{"compound": "alpha-quartz GeO2", "space_group": "P3121", "system": "N on O's site next to N on O's site, charge -1, spin 1/2, about C1 symmetry, nucleus: Ge with 3 O at 1.74 to 1.77 Å and 1 N at 1.81 Å, 1.81 Å from the atom with the most spin", "method": "PBEsol on HSE06 geometries", "remark": "this charge is never the stable one", "⁷³Ge NQCC (eQV_zz/h) [MHz]": 29.4, "Voronoi atomic spin population ρ [electrons]": -0.002}